Simulation summary

Q: What does PBE0-D3(BJ)//ωB97X-D3(BJ) give for the gas-phase dissociative ionization e⁻ + Zr(tBu)(OMe)3 → Zr(tBu)(OMe)2⁺ + OCH3 + 2 e⁻ (remark: not checked against measurements)?
A: The reaction threshold energy from thermochemistry at 0 K is 10.25 eV.

Task: estimate the PBE0-D3(BJ)/SMD//B3LYP-D4 result for the aqueous cleavage of the Si-O bond of SiF3-OSi(OH)3 (a cluster model of SiO2) by H3PO4 (2 further explicit waters, etchant at 1 mol/L, associative path) (remark: this method missed its lab check).
Answer: free energy of adduct intermediate IM3 with respect to the isolated reactants at 25 °C 41.1 kJ mol⁻¹ and free energy of the product complex with respect to the isolated reactants at 25 °C 23.7 kJ mol⁻¹

Q: What does DFT (PBEsol) give for a V_Al-Hf_Al pair in B3 AlAs (in the lowest-energy configuration along its migration path) (remark: not checked against measurements)?
A: The relaxation volume in charge state -2 with the Fermi level at the valence band maximum is -13.9 Å³ and the V_rel (q = -2, EF = CBM) is -6.4 Å³.

Q: What does r2SCAN with semicore states give for an O atom (bonded to 3 In and 1 Ga at 1.90 to 2.36 Å) in indium gallium oxide (amorphous, 2 In per 1 Ga) (quenched structure 3, no defects) (remark: such values missed their lab check; a learned potential made the glass)?
A: The nuclear quadrupole coupling constant C_Q of ¹⁷O is -1.40 MHz.

Task: estimate the hybrid DFT (HSE06) result for a gallium vacancy near the interface of SiO2 with the two polar faces of Al0.25Ga0.75N (0.8 Å into the Al0.25Ga0.75N from interface 1, the metal face, (0001), of Al0.25Ga0.75N against SiO2, at a site bonded to 3 N + 1 O) (remark: one site in one model).
Answer: total spin moment in charge state -3 0.00 μ_B and minimum O-N distance across the vacancy (q = -3) 2.74 angstrom

Task: estimate the DFT (PBEsol) result for a single Zn adatom on bare Ge(100), with buckled dimers (p(2×2)) (remark: the same calculation in r2SCAN+rVV10 missed its lab check on barriers).
Answer: lowest hopping diffusion barrier 0.364 eV and Ea for hopping along the second-fastest diffusion direction 0.628 eV

Q: What does a mean-field microkinetic model on RPBE//rev-vdW-DF2 (worse than guessing on published processes) give for thermal ALD of Mo3Si on Si-terminated Mo3Si(110) from MoOCl4, then SiH2I2 (doses: 10 Pa for 2 s then 100 Pa for 10 s, with 5 s purges) (remark: this model missed its lab check; some by-products' volatility is assumed; saturation is unsure, as dense layers rebuild the surface; etching, with solid SiO2 favoured; that may be false, as this functional puts deposition too far uphill; the amount may depend on the film's assumed reach; etching may be this functional's error)?
A: The net Si GPC at 100 °C is -0.061 atoms/nm².

Q: What does DD-r2SCAN give for a N_Si-Ge_Si pair in c-Si (M_tot = 1 μ_B at q = 0, M_tot = 0 μ_B at q = -1)?
A: The ΔQ (0/-1) is 2.79 amu^½ Å and the largest atom displacement on changing charge state, 0/-1 is 0.28 angstrom.